Computed values

We ran r²SCAN on dilithium tungstate-IV and found that its splitting of the top two valence bands is 0.09 eV.
When CaGeTe2 (P4/mmm) is calculated with r²SCAN+rVV10, the splitting of the top two valence bands is 0.76 eV.
When Na₂LaInF₈ (Pmmm) is calculated with r²SCAN, the splitting of the top two valence bands is 0.00 eV.
When ordered Ba₀.₈Sr₀.₂SnO₃ (P4/mmm) is calculated with r²SCAN, the splitting of the top two valence bands is 0.00 eV.
We ran r²SCAN+rVV10 on C10H8F2O2 (P1) and found that its splitting of the top two valence bands is 0.04 eV.
When Rb₂NaPBr₆ (Fm-3m) is calculated with r²SCAN+rVV10, the splitting of the top two valence bands is 0.45 eV.
We ran r²SCAN on SrZnSn(PO₄)₂ (P-1) and found that its splitting of the top two valence bands is 0.24 eV.
When YAgMgF6 (P42nm) is calculated with r²SCAN, the splitting of the top two valence bands is 0.00 eV.
We ran r²SCAN on CuTaO₃ (C2/m) and found that its splitting of the top two valence bands is 0.00 eV.
When C₁₂H₁₄N₂ (P2₁) is calculated with r²SCAN+rVV10, the splitting of the top two valence bands is 0.00 eV.
We ran r²SCAN+rVV10 on Ag2CdGeTe4 (I-4) and found that its splitting of the top two valence bands is 0.00 eV.
When C10H13ClN2O4 (P21) is calculated with r²SCAN+rVV10, the splitting of the top two valence bands is 0.00 eV.